Calculated properties

At the RPBE//r²SCAN+rVV10 level, the reaction O-H* + O-Ta(NMe2)4* → (O)2Ta(NMe2)3* + HNMe2 (later ligand exchange; following O-H* + Ta(NMe2)5 → O-Ta(NMe2)4* + HNMe2; the grafted Ta is bonded to one O of the surface) on hydroxylated α-Al2O3(0001), with 15.3 bridging OH per nm² (1.37 nm² cell) (remark: r2SCAN+rVV10 missed its lab check on barriers; a lower path may exist) shows a reaction barrier of 0.97 eV and a reverse energy barrier from the product state before desorption of 1.75 eV.
According to harmonic transition-state theory on RPBE//rev-vdW-DF2, the reaction Mo((CH3)3CN)2(N(CH3)2)* → Mo((CH3)3CN)(N(CH3)2)* + (CH3)3CN* on Si-terminated Mo5Si3(110) (remark: a ligand is bound by another atom than usual) has a log10(k_rev/s⁻¹) at 300 °C, per site at unit coverages of 1.6.